Calculations on the initial uptake of tetrakis(dimethylamido)hafnium after the inhibitor 3-hexyne (100 Pa; a layer with a one-molecule gap in each cell wherever it stays) on bare W(110) versus AlN(0001), with NH2 on three in four of the top Al atoms and NH3 on the rest (precursor at 10 Pa) with transition-state theory on optB88-vdW//r2SCAN+rVV10 (no better than guessing on published processes) (remark: r2SCAN+rVV10 missed its lab check on sticking probabilities; first steps on ideal surfaces, not a film's selectivity; this approach missed its lab check on selectivity; uptake on W(110) is rough) yield a log10 of the ratio of the uptake rate on W(110) to that on AlN at 150 °C of -0.7, a log10 of the ratio of the uptake rate on W(110) to that on AlN at 250 °C of -1.1 and a log10 of the ratio of the uptake rate on W(110) to that on AlN at 350 °C of -1.3.